{"compound": "HCOOH* → COOH* + H* on Ru(0001) already carrying 11.8 × 10¹⁴ F adatoms/cm²", "system": "1.02 nm² of surface per periodic cell", "method": "harmonic transition-state theory on r2SCAN+rVV10//rev-vdW-DF2", "remark": "the same calculation in rev-vdW-DF2 missed its lab check on clean surfaces' barriers; any barrier to entering the layer is left out", "log10 of the unblocked reaction probability per gas-surface encounter at 300 °C (no blocking by the layer)": -4.5}